Relaxed structures from a DFT study of Fe on Ga's site at the Ga core of the 90° Shockley partial in GaSb (F-43m)

They can include metastable forms and reference structures, such as a clean host or a free molecule. Learned potentials proposed many of the starting structures, and made any amorphous part.

The defect in the dipole's cell (FeGa287Sb288, charge -1, net moment 4 μB), relaxed in r2SCAN:
576
Lattice="21.2393 -21.3152 0.0118 23.7565 21.3152 -0.032 0 0 17.3492" pbc="T T T"
Sb 22.124 -18.206 0.011
Ga 24.601 -17.31 0.01
Sb 24.491 -14.653 0.007
Sb 16.976 -14.632 0.008
Ga 19.486 -13.741 0.012
Ga 26.959 -13.722 0.002
Sb 11.882 -11.093 0.019
Sb 19.443 -11.08 0.01
Sb 26.921 -11.08 0
Ga 21.952 -10.199 0.006
Sb 29.426 -7.567 -0.004
Sb 21.978 -7.54 0.011
Ga 24.486 -6.655 0.004
Ga 31.917 -6.704 0.016
Ga 9.297 -6.626 0.014
Sb 31.965 -4.053 0.015
Sb 9.195 -3.964 0.004
Sb 24.606 -3.994 0.005
Ga 4.148 -3.104 0.015
Ga 19.615 -3.115 0.001
Ga 27.116 -3.099 -0.005
Sb 20.005 -0.463 0.017
Ga 1.232 0.451 0.033
Sb 22.853 3.101 -0.001
Sb 38.352 3.067 0.004
Sb 15.526 3.219 0.004
Ga 25.374 4.009 -0.004
Ga 40.849 4.024 -0.012
Ga 17.998 4.056 0.002
Sb 33.097 6.605 0.022
Sb 18.067 6.688 0.004
Sb 25.497 6.666 -0.003
Ga 28.018 7.547 0
Ga 35.628 7.529 -0.008
Ga 20.55 7.566 -0.003
Sb 13.125 10.176 -0.017
Sb 20.574 10.212 0
Sb 28.059 10.21 -0.004
Ga 15.608 11.043 0.025
Ga 23.059 11.11 -0.009
Ga 30.576 11.096 0.009
Sb 23.021 13.766 -0.012
Sb 30.549 13.764 -0.009
Ga 18.052 14.574 -0.016
Ga 25.513 14.658 -0.014
Sb 25.407 17.315 -0.022
Ga 20.401 18.185 -0.018
Sb 17.065 -3.95 0.058
Sb 3.774 -0.448 0.097
Ga 8.62 0.42 0.077
Ga 33.072 3.912 0.068
Sb 15.582 13.681 0.066
Ga 34.465 -3.261 0.187
Ga 14.995 0.65 0.379
Sb 34.984 -0.681 0.693
Ga 12.692 0.635 1.35
Sb 37.623 -0.653 1.917
Sb 13.233 -3.874 1.978
Sb 11.888 3.132 2.024
Sb 30.628 -11.104 2.144
Ga 13.139 -6.535 2.084
Sb 31.102 -0.497 2.121
Ga 26.272 0.458 2.094
Ga 42.514 0.476 2.138
Ga 7.038 4.047 2.12
Ga 14.295 4.135 2.136
Ga 9.422 7.582 2.096
Sb 21.651 17.29 2.148
Ga 24.12 18.196 2.145
Sb 18.391 -18.188 2.176
Ga 20.883 -17.289 2.18
Sb 20.755 -14.637 2.175
Sb 28.194 -14.628 2.152
Ga 15.66 -13.784 2.177
Ga 23.248 -13.752 2.172
Sb 15.652 -11.097 2.168
Sb 23.201 -11.097 2.17
Ga 33.127 -10.291 2.159
Ga 10.612 -10.169 2.191
Ga 18.175 -10.185 2.179
Ga 25.691 -10.203 2.171
Sb 33.113 -7.664 2.164
Sb 25.713 -7.551 2.17
Sb 10.62 -7.482 2.176
Sb 18.196 -7.514 2.184
Ga 28.206 -6.675 2.161
Ga 20.726 -6.646 2.179
Sb 5.455 -3.968 2.193
Sb 20.848 -3.983 2.188
Sb 28.301 -4.018 2.163
Ga 38.003 -3.268 2.166
Ga 30.795 -3.156 2.186
Ga 23.376 -3.096 2.168
Ga 7.967 -3.03 2.227
Fe 15.794 -3.042 2.155
Sb 23.724 -0.446 2.152
Ga 5.092 0.453 2.247
Ga 18.893 0.479 2.21
Sb 4.6 3.098 2.167
Sb 19.162 3.122 2.175
Sb 26.633 3.104 2.152
Ga 36.936 3.866 2.165
Ga 21.652 4.011 2.171
Ga 29.202 3.965 2.16
Sb 29.291 6.639 2.161
Sb 36.887 6.574 2.154
Sb 14.354 6.747 2.168
Sb 21.767 6.664 2.167
Ga 31.835 7.502 2.204
Ga 16.847 7.557 2.175
Ga 24.262 7.567 2.166
Sb 16.854 10.19 2.188
Sb 24.304 10.225 2.164
Sb 31.86 10.193 2.176
Ga 19.329 11.087 2.17
Ga 26.808 11.118 2.163
Sb 19.289 13.734 2.168
Sb 26.786 13.781 2.158
Ga 21.762 14.637 2.159
Ga 29.295 14.683 2.165
Sb 23.775 20.855 2.157
Ga 35.587 -6.816 2.275
Sb 16.468 -0.493 2.252
Sb 34.288 3.012 2.29
Sb 35.56 -4.185 2.375
Sb 7.682 -0.364 2.412
Ga 33.548 0.446 2.609
Sb 12.702 -0.406 3.875
Ga 12.093 -3.007 4.198
Sb 41.228 -0.461 4.243
Ga 29.87 0.448 4.242
Ga 38.654 0.456 4.2
Ga 10.683 4.096 4.216
Sb 10.66 6.726 4.25
Sb 22.132 -18.202 4.347
Ga 24.61 -17.305 4.349
Sb 24.485 -14.656 4.341
Sb 16.973 -14.646 4.339
Ga 19.485 -13.753 4.341
Ga 26.964 -13.77 4.335
Sb 19.446 -11.093 4.338
Sb 26.908 -11.124 4.334
Ga 29.39 -10.256 4.319
Ga 21.955 -10.209 4.339
Ga 14.396 -10.138 4.324
Sb 21.984 -7.551 4.337
Sb 29.381 -7.623 4.329
Sb 14.41 -7.448 4.287
Ga 31.88 -6.851 4.332
Ga 24.486 -6.656 4.336
Sb 31.881 -4.234 4.329
Sb 24.605 -4 4.331
Sb 17.026 -3.888 4.317
Ga 4.114 -3.118 4.348
Ga 27.109 -3.109 4.327
Sb 3.76 -0.458 4.348
Sb 27.382 -0.454 4.303
Ga 1.253 0.46 4.325
Sb 15.443 3.095 4.282
Sb 22.87 3.103 4.334
Sb 38.321 3.1 4.318
Sb 8.214 3.218 4.322
Ga 17.925 3.986 4.336
Ga 25.392 4.006 4.325
Ga 40.846 4.011 4.305
Sb 18.037 6.64 4.343
Sb 25.514 6.671 4.327
Ga 20.524 7.533 4.334
Ga 35.63 7.515 4.333
Ga 13.131 7.594 4.335
Ga 28.036 7.562 4.325
Sb 13.119 10.218 4.34
Sb 20.56 10.186 4.333
Sb 28.086 10.235 4.326
Ga 23.044 11.094 4.333
Ga 30.609 11.144 4.335
Sb 23.009 13.751 4.328
Sb 30.618 13.832 4.327
Ga 18.052 14.597 4.346
Ga 25.5 14.643 4.324
Sb 25.384 17.298 4.316
Ga 20.409 18.202 4.312
Sb 11.884 -11.102 4.35
Ga 16.956 -6.555 4.353
Ga 9.386 -6.5 4.353
Sb 39.216 -4.07 4.36
Sb 9.413 -3.792 4.359
Ga 19.595 -3.09 4.365
Sb 19.992 -0.439 4.418
Ga 15.198 0.416 4.368
Ga 22.535 0.451 4.362
Sb 30.434 3.064 4.356
Sb 33.092 6.595 4.404
Ga 15.619 11.03 4.366
Sb 15.602 13.658 4.406
Ga 34.29 -3.288 4.54
Ga 33.055 3.9 4.465
Ga 8.808 0.65 4.686
Sb 33.802 -0.694 5.064
Ga 11.097 0.633 5.681
Sb 31.152 -0.669 6.261
Sb 37.666 -0.501 6.432
Ga 42.495 0.46 6.417
Sb 11.825 3.13 6.368
Ga 9.433 7.567 6.438
Sb 18.364 -18.201 6.51
Ga 20.863 -17.305 6.514
Sb 20.743 -14.649 6.513
Sb 28.192 -14.618 6.519
Ga 23.24 -13.766 6.513
Ga 15.707 -13.733 6.506
Sb 15.675 -11.064 6.488
Sb 23.19 -11.11 6.51
Sb 30.633 -11.109 6.485
Ga 33.118 -10.255 6.52
Ga 10.626 -10.162 6.518
Ga 18.198 -10.185 6.505
Ga 25.681 -10.221 6.501
Sb 25.696 -7.571 6.505
Sb 33.108 -7.628 6.529
Sb 10.638 -7.468 6.519
Sb 18.226 -7.525 6.494
Ga 20.751 -6.65 6.506
Ga 28.189 -6.712 6.501
Ga 13.177 -6.546 6.483
Sb 28.253 -4.068 6.503
Sb 5.425 -4.004 6.508
Sb 20.884 -3.993 6.504
Sb 13.235 -3.858 6.472
Ga 30.742 -3.271 6.478
Ga 37.961 -3.167 6.508
Ga 7.922 -3.056 6.499
Ga 23.407 -3.101 6.507
Ga 15.854 -3.023 6.542
Sb 23.755 -0.452 6.517
Ga 26.259 0.478 6.495
Sb 4.601 3.112 6.507
Sb 19.127 3.088 6.508
Sb 26.618 3.122 6.504
Ga 14.308 3.999 6.462
Ga 21.634 3.986 6.498
Ga 29.167 4.007 6.496
Ga 37.042 3.994 6.525
Ga 7.05 4.061 6.517
Sb 14.331 6.65 6.484
Sb 21.756 6.648 6.502
Sb 29.281 6.671 6.504
Sb 36.953 6.662 6.499
Ga 16.816 7.524 6.511
Ga 24.258 7.547 6.496
Ga 31.818 7.548 6.539
Sb 16.842 10.166 6.533
Sb 24.299 10.207 6.498
Sb 31.861 10.228 6.513
Ga 19.324 11.058 6.502
Ga 26.804 11.097 6.496
Sb 19.297 13.705 6.499
Sb 26.772 13.758 6.491
Ga 21.76 14.644 6.495
Ga 29.278 14.653 6.489
Sb 21.654 17.303 6.486
Ga 24.126 18.208 6.485
Sb 23.803 20.871 6.46
Ga 35.594 -6.804 6.579
Sb 35.566 -4.172 6.647
Sb 7.343 -0.438 6.608
Ga 4.864 0.45 6.554
Ga 18.678 0.444 6.578
Sb 34.522 3.065 6.634
Sb 16.079 -0.355 6.736
Ga 35.238 0.493 6.943
Sb 11.077 -0.417 8.198
Ga 11.721 -3.012 8.537
Ga 30.136 0.451 8.544
Sb 14.448 -7.512 8.633
Sb 27.552 -0.457 8.596
Sb 41.386 -0.464 8.624
Ga 38.903 0.44 8.552
Sb 30.473 3.093 8.636
Ga 10.694 4.078 8.556
Sb 10.651 6.706 8.607
Ga 13.134 7.551 8.649
Sb 22.124 -18.206 8.684
Ga 24.602 -17.31 8.683
Sb 24.492 -14.653 8.681
Sb 16.976 -14.633 8.681
Ga 19.488 -13.745 8.685
Ga 26.96 -13.722 8.676
Sb 11.884 -11.092 8.692
Sb 19.446 -11.084 8.68
Sb 26.922 -11.08 8.673
Ga 14.41 -10.187 8.664
Ga 21.956 -10.203 8.68
Ga 29.414 -10.213 8.654
Sb 29.427 -7.567 8.669
Sb 21.984 -7.544 8.68
Ga 24.492 -6.657 8.678
Ga 31.917 -6.704 8.691
Ga 9.306 -6.619 8.687
Ga 16.99 -6.643 8.673
Sb 31.965 -4.053 8.689
Sb 39.206 -4.1 8.652
Sb 9.215 -3.956 8.687
Sb 17.11 -3.984 8.679
Sb 24.615 -3.995 8.68
Ga 4.146 -3.103 8.69
Ga 19.66 -3.11 8.679
Ga 27.123 -3.099 8.671
Sb 20.012 -0.461 8.678
Ga 8.606 0.422 8.749
Ga 1.233 0.451 8.707
Ga 22.523 0.454 8.66
Sb 8.273 3.102 8.657
Sb 22.854 3.103 8.673
Sb 38.353 3.067 8.678
Sb 15.518 3.231 8.676
Ga 33.074 3.914 8.743
Ga 25.376 4.01 8.671
Ga 40.85 4.023 8.662
Ga 17.996 4.051 8.675
Sb 33.099 6.607 8.696
Sb 18.066 6.685 8.68
Sb 25.499 6.668 8.672
Ga 28.02 7.549 8.675
Ga 35.63 7.529 8.666
Ga 20.549 7.564 8.671
Sb 13.124 10.179 8.658
Sb 20.573 10.211 8.676
Sb 28.062 10.213 8.671
Ga 15.607 11.045 8.7
Ga 23.058 11.109 8.666
Ga 30.58 11.1 8.684
Sb 15.581 13.682 8.741
Sb 23.021 13.765 8.663
Sb 30.556 13.769 8.667
Ga 18.052 14.575 8.658
Ga 25.512 14.658 8.661
Sb 25.406 17.315 8.654
Ga 20.4 18.186 8.656
Sb 3.775 -0.447 8.77
Ga 34.465 -3.26 8.861
Ga 14.958 0.667 9.008
Sb 34.985 -0.681 9.367
Ga 12.669 0.651 10.011
Sb 37.623 -0.653 10.592
Sb 13.23 -3.86 10.673
Sb 11.883 3.144 10.697
Sb 20.756 -14.64 10.849
Sb 28.193 -14.627 10.827
Ga 23.25 -13.755 10.847
Sb 15.653 -11.103 10.843
Sb 23.203 -11.1 10.845
Sb 30.628 -11.104 10.819
Ga 33.126 -10.291 10.835
Ga 25.693 -10.205 10.846
Sb 33.113 -7.664 10.84
Sb 25.716 -7.553 10.845
Ga 28.209 -6.676 10.837
Ga 13.181 -6.547 10.766
Sb 28.305 -4.019 10.839
Ga 38.003 -3.268 10.841
Ga 15.864 -3.05 10.819
Ga 23.394 -3.095 10.845
Sb 31.104 -0.497 10.796
Sb 23.729 -0.444 10.828
Ga 26.278 0.459 10.769
Ga 42.514 0.475 10.812
Sb 4.599 3.098 10.842
Sb 19.147 3.099 10.848
Sb 26.636 3.106 10.827
Ga 36.936 3.865 10.84
Ga 7.038 4.048 10.795
Ga 21.642 3.998 10.845
Ga 29.206 3.969 10.834
Ga 14.291 4.141 10.811
Sb 29.296 6.644 10.835
Sb 36.887 6.573 10.828
Sb 21.762 6.655 10.841
Sb 14.352 6.752 10.844
Ga 9.421 7.582 10.771
Ga 16.846 7.557 10.85
Ga 24.258 7.562 10.84
Sb 24.302 10.222 10.838
Ga 19.328 11.087 10.844
Ga 26.807 11.117 10.837
Sb 19.288 13.734 10.843
Sb 26.786 13.78 10.833
Ga 21.76 14.637 10.833
Ga 29.295 14.683 10.839
Sb 21.649 17.29 10.822
Ga 24.117 18.196 10.819
Sb 23.775 20.855 10.831
Sb 18.391 -18.189 10.85
Ga 20.883 -17.291 10.854
Ga 15.661 -13.789 10.852
Ga 10.626 -10.157 10.865
Ga 18.18 -10.206 10.853
Sb 10.637 -7.461 10.852
Sb 18.214 -7.535 10.859
Ga 20.742 -6.657 10.853
Sb 5.456 -3.968 10.866
Sb 20.869 -3.994 10.863
Ga 30.798 -3.156 10.862
Ga 7.968 -3.025 10.901
Sb 16.413 -0.433 10.92
Ga 18.905 0.441 10.88
Ga 5.09 0.454 10.922
Ga 31.841 7.509 10.878
Sb 16.853 10.19 10.863
Sb 31.87 10.203 10.851
Ga 35.586 -6.816 10.95
Sb 35.56 -4.184 11.049
Sb 34.289 3.012 10.965
Sb 7.68 -0.361 11.089
Ga 33.549 0.446 11.284
Sb 12.676 -0.387 12.546
Ga 12.091 -2.984 12.906
Sb 41.228 -0.461 12.917
Ga 29.871 0.448 12.917
Ga 38.654 0.455 12.874
Ga 10.68 4.096 12.897
Sb 10.659 6.727 12.925
Sb 22.132 -18.202 13.022
Ga 24.609 -17.305 13.024
Sb 24.485 -14.656 13.017
Sb 16.973 -14.648 13.015
Ga 19.487 -13.759 13.015
Ga 26.964 -13.771 13.011
Sb 11.884 -11.103 13.027
Sb 19.449 -11.1 13.015
Sb 26.908 -11.125 13.01
Ga 29.39 -10.257 12.995
Ga 14.397 -10.152 13.002
Ga 21.957 -10.213 13.014
Sb 21.988 -7.555 13.017
Sb 29.381 -7.624 13.005
Sb 14.412 -7.461 12.978
Ga 31.88 -6.852 13.008
Ga 24.49 -6.658 13.011
Ga 16.962 -6.606 13.025
Ga 9.391 -6.498 13.032
Sb 31.882 -4.234 13.006
Sb 39.216 -4.07 13.035
Sb 24.61 -4.001 13.01
Sb 17.045 -3.936 13.036
Sb 9.415 -3.789 13.031
Ga 4.11 -3.118 13.02
Ga 19.619 -3.089 13.027
Ga 27.113 -3.109 13.004
Sb 3.76 -0.457 13.024
Sb 27.384 -0.454 12.979
Ga 1.252 0.46 13
Ga 22.536 0.45 13.036
Sb 15.439 3.092 12.954
Sb 22.867 3.103 13.009
Sb 30.435 3.064 13.031
Sb 38.321 3.099 12.992
Sb 8.212 3.219 12.998
Ga 17.924 3.979 13.013
Ga 25.391 4.005 12.998
Ga 40.846 4.009 12.979
Sb 18.035 6.634 13.016
Sb 25.514 6.67 13.001
Ga 20.522 7.53 13.008
Ga 35.63 7.513 13.008
Ga 13.131 7.593 13.013
Ga 28.037 7.563 12.999
Sb 13.119 10.217 13.016
Sb 20.558 10.183 13.007
Sb 28.087 10.236 13
Ga 15.618 11.03 13.04
Ga 23.043 11.093 13.007
Ga 30.611 11.146 13.009
Sb 23.008 13.749 13.002
Sb 30.621 13.834 13
Ga 18.051 14.597 13.021
Ga 25.498 14.642 12.997
Sb 25.381 17.298 12.988
Ga 20.408 18.202 12.987
Sb 19.988 -0.441 13.103
Ga 15.162 0.418 13.076
Ga 33.056 3.9 13.14
Sb 33.093 6.596 13.079
Sb 15.601 13.658 13.081
Ga 34.29 -3.288 13.216
Ga 8.801 0.651 13.367
Sb 33.803 -0.695 13.739
Ga 11.082 0.632 14.379
Sb 31.152 -0.669 14.937
Sb 11.824 3.128 15.047
Sb 37.666 -0.502 15.107
Ga 42.494 0.459 15.092
Ga 14.311 3.99 15.143
Ga 9.433 7.566 15.116
Sb 23.802 20.87 15.136
Sb 18.363 -18.201 15.186
Ga 20.862 -17.305 15.19
Sb 20.742 -14.649 15.191
Sb 28.192 -14.619 15.195
Ga 23.239 -13.766 15.189
Ga 15.707 -13.736 15.182
Sb 15.676 -11.068 15.168
Sb 23.19 -11.11 15.188
Sb 30.633 -11.11 15.161
Ga 33.118 -10.256 15.196
Ga 10.624 -10.164 15.196
Ga 18.198 -10.191 15.179
Ga 25.68 -10.221 15.177
Sb 25.696 -7.571 15.183
Sb 33.108 -7.629 15.205
Sb 10.637 -7.47 15.196
Sb 18.226 -7.533 15.178
Ga 20.748 -6.652 15.181
Ga 28.189 -6.713 15.176
Ga 13.176 -6.547 15.173
Sb 28.253 -4.069 15.18
Sb 5.42 -4.005 15.177
Sb 20.873 -3.994 15.186
Sb 13.223 -3.859 15.164
Ga 30.742 -3.271 15.153
Ga 37.961 -3.167 15.183
Ga 7.915 -3.056 15.174
Ga 23.398 -3.102 15.179
Ga 15.841 -3.032 15.25
Sb 23.751 -0.453 15.193
Ga 4.863 0.45 15.231
Ga 26.256 0.477 15.169
Sb 4.601 3.112 15.183
Sb 19.125 3.085 15.184
Sb 26.616 3.121 15.178
Ga 21.633 3.985 15.175
Ga 29.166 4.006 15.17
Ga 37.042 3.993 15.199
Ga 7.05 4.061 15.195
Sb 14.332 6.643 15.16
Sb 21.756 6.647 15.176
Sb 29.28 6.67 15.178
Sb 36.953 6.66 15.175
Ga 16.816 7.522 15.184
Ga 24.257 7.546 15.17
Ga 31.817 7.547 15.214
Sb 16.841 10.164 15.206
Sb 24.298 10.206 15.171
Sb 31.86 10.227 15.188
Ga 19.323 11.057 15.176
Ga 26.803 11.096 15.169
Sb 19.297 13.704 15.173
Sb 26.771 13.758 15.163
Ga 21.76 14.644 15.169
Ga 29.277 14.652 15.161
Sb 21.654 17.303 15.16
Ga 24.126 18.208 15.159
Ga 35.594 -6.804 15.254
Sb 35.567 -4.173 15.323
Sb 7.341 -0.438 15.29
Ga 18.673 0.441 15.269
Sb 34.522 3.064 15.309
Sb 16.076 -0.361 15.42
Ga 35.239 0.492 15.618
Sb 11.089 -0.432 16.887
Ga 11.701 -3.041 17.249
Ga 30.133 0.45 17.219
Ga 38.903 0.44 17.227
Ga 10.696 4.074 17.238
Ga 14.406 -10.179 17.34
Ga 29.413 -10.213 17.329
Sb 14.449 -7.507 17.32
Ga 16.986 -6.599 17.337
Sb 39.207 -4.1 17.328
Sb 27.548 -0.457 17.271
Sb 41.386 -0.464 17.299
Ga 22.513 0.452 17.335
Sb 8.276 3.099 17.333
Sb 30.471 3.092 17.31
Sb 10.652 6.703 17.283
Ga 13.135 7.548 17.324
